Calculated properties

crystal & symmetry & method & remark & formation energy referenced to the Cc phases of PbSi2N4 and HfSi2N4 [meV atom⁻¹] \\
\hline
PbHfSi4N8 & P1, triclinic & DFT-PBEsol & doubtful: it includes the strain energy of another functional's geometry & 28.55 \\